DFT results

HfVO4 (space group I-4m2); PBEsol; E_form: -2.85 eV/atom